DFT results

With HSE06, we obtain for an atomically thin sheet of BaPb₂C₂O₆F₂ (space group R3̄m) (1 ML) an E_vac − E_CBM of 1.03 eV.